{"formula": "K3Se5", "sg": "P1", "xc": "r²SCAN+rVV10", "D_calc [g/cm³]": 3.36, "energy relative to the most stable decomposition products [meV/atom]": 61, "cohesive energy [eV atom⁻¹]": 2.87}
{"formula": "Cs1 Ga1 Te2", "sg": "C2/c, no. 15", "xc": "r²SCAN+rVV10", "D_calc [g/cm³]": 4.79, "energy relative to the most stable decomposition products [meV/atom]": 30, "cohesive energy [eV atom⁻¹]": 3.07}
{"formula": "Rh3Pd", "sg": "P4/mmm", "xc": "r²SCAN", "D_calc [g/cm³]": 12.29, "energy relative to the most stable decomposition products [meV/atom]": 50, "cohesive energy [eV atom⁻¹]": 5.06, "N(EF) [per eV per atom]": 1.44}
{"formula": "trirutile MgTa₂O₆", "xc": "r²SCAN", "D_calc [g/cm³]": 7.81, "cohesive energy [eV atom⁻¹]": 6.99}
{"formula": "Al28 C35 Hf14 O1", "sg": "R3, no. 146", "case": "non-spin-polarized", "xc": "r²SCAN", "D_calc [g/cm³]": 6.75, "cohesive energy [eV atom⁻¹]": 6.42, "N(EF) [per eV per atom]": 0.094}
{"formula": "NaNdPt4", "sg": "F-43m", "xc": "r²SCAN+rVV10", "D_calc [g/cm³]": 14.34, "energy relative to the most stable decomposition products [meV/atom]": -50, "N(EF) [per eV per atom]": 0.78}
{"formula": "Ag1 Bi1 O2", "sg": "P2₁/m, no. 11", "xc": "r²SCAN+D4", "D_calc [g/cm³]": 8.26, "energy relative to the most stable decomposition products [meV/atom]": 23}
{"formula": "Mo1 Ta2 Tc1", "sg": "Fm3̄m, no. 225", "xc": "r²SCAN", "D_calc [g/cm³]": 14.17, "energy relative to the most stable decomposition products [meV/atom]": 7, "cohesive energy [eV atom⁻¹]": 7.34, "N(EF) [per eV per atom]": 0.56}
{"formula": "In3 O7 V1", "sg": "Cmcm, no. 63", "xc": "r²SCAN+U", "D_calc [g/cm³]": 6.40, "energy relative to the most stable decomposition products [meV/atom]": 63}
{"formula": "Ag24 P1 S32 Sb7", "sg": "Cm, no. 8", "xc": "r²SCANh", "D_calc [g/cm³]": 4.89, "energy relative to the most stable decomposition products [meV/atom]": 1}
{"formula": "Cu6 Ge1 In1", "sg": "Pmm2, no. 25", "xc": "r²SCAN", "D_calc [g/cm³]": 9.02, "energy relative to the most stable decomposition products [meV/atom]": 28, "cohesive energy [eV atom⁻¹]": 3.69, "N(EF) [per eV per atom]": 0.29}
{"formula": "Co1 Mg1 O7 P2", "sg": "C2, no. 5", "xc": "r²SCAN+U", "D_calc [g/cm³]": 3.61, "energy relative to the most stable decomposition products [meV/atom]": 5}
{"formula": "Bi8 O28 Ta4 Tm1 Y3", "sg": "P2/m, no. 10", "xc": "r²SCAN", "D_calc [g/cm³]": 8.54, "energy relative to the most stable decomposition products [meV/atom]": 58}
{"formula": "Co4 Fe1 Ga2 V1", "sg": "P4/mmm, no. 123", "xc": "r²SCAN", "D_calc [g/cm³]": 8.56, "energy relative to the most stable decomposition products [meV/atom]": 5, "cohesive energy [eV atom⁻¹]": 4.52, "N(EF) [per eV per atom]": 0.38}
{"formula": "Ir3 Ni1 O6", "sg": "P2/m, no. 10", "xc": "r²SCAN", "D_calc [g/cm³]": 11.07, "energy relative to the most stable decomposition products [meV/atom]": 147, "cohesive energy [eV atom⁻¹]": 5.10, "N(EF) [per eV per atom]": 0.29}
{"formula": "Ca1 Cd4 O5", "sg": "P6̄m2, no. 187", "xc": "r²SCAN", "D_calc [g/cm³]": 6.10, "energy relative to the most stable decomposition products [meV/atom]": 65, "cohesive energy [eV atom⁻¹]": 3.65}